{"compound": "3R-MoTe₂", "system": "F_Te, 3a position (0, 0, 0.25), optimal growth conditions for forming this defect", "method": "r2SCAN+rVV10 with HSE06 band edges", "formation energy with Fermi level at valence band top (charge +1) [eV]": 1.10, "formation energy with Fermi level at valence band top (charge 0) [eV]": 1.88, "formation energy with Fermi level at valence band top (charge -1) [eV]": 3.10}
{"compound": "defect chalcopyrite ZnGa₂Se₄", "space_group": "I4̄", "system": "Va_Ga, 2b site (0, 0, 0.5), under growth conditions most favorable to the defect", "method": "r2SCAN with HSE06 band edges", "remark": "further charges may be stable", "formation energy with Fermi level at valence band top (charge -3) [eV]": 6.43}
{"compound": "Mg₂GeSe₄", "space_group": "Pnma", "system": "Pr_Mg, Wyckoff position 4c at (0.23, 0.25, 0.5), growth conditions giving the defect its lowest formation energy", "method": "r2SCAN with HSE06 band edges", "formation energy with Fermi level at valence band top (charge +1) [eV]": -0.51, "formation energy with Fermi level at valence band top (charge -1) [eV]": 3.73, "formation energy with Fermi level at valence band top (charge -2) [eV]": 6.29, "formation energy with Fermi level at valence band top (charge -3) [eV]": 8.75}
{"compound": "Ba₂MgGa₂P₄", "space_group": "C2/m", "system": "Li_Mg, under the most favorable growth conditions for the defect", "method": "r2SCAN with HSE06 band edges", "formation energy with Fermi level at valence band top (charge +1) [eV]": -0.32, "formation energy with Fermi level at valence band top (charge -1) [eV]": 0.85}